First-principles data

According to r2SCAN meta-GGA, Ti4Cr [I4/m] (+1.5% biaxial strain in the (001) plane) (remark: without LO-TO splitting) has a highest Γ-point phonon frequency of 265 cm-1.